Calculated properties

[HISS] a Si vacancy near the interface of SiO2 on the polar faces of 4H-SiC (model 3), 5.8 Å into the 4H-SiC from interface 1, the Si face, (0001), of 4H-SiC against SiO2, at a site bonded to 4 C (remark: one site in one model; the defect moves or rebonds away from this site; includes a wider rearrangement of the stack; the same calculation in HSE06 missed its lab check): (+2/+1) charge transition level above the VBM of 4H-SiC = 1.51 eV, (+1/0) charge transition level above the VBM of 4H-SiC = 2.37 eV
[DFT (r2SCAN)] Si vacancy near the interface of Al₂O₃ on the (0001) face of 4H-SiC, in 4H-SiC, 3.3 Å from interface 1 on the Si face (0001) facing Al₂O₃, bonded to 4 C (remark: one site in one model; the defect moves or rebonds away from this site; the same calculation in HSE06 missed its lab check): (+2/+1) charge transition level above the VBM of 4H-SiC = 0.99 eV, (+1/-1) charge transition level above the VBM of 4H-SiC = 1.46 eV